First-principles data

When Ba3CuZn3 (space group Imm2) is calculated with r2SCAN meta-GGA, the shear modulus G is 6 GPa and the E-modulus is 16 GPa.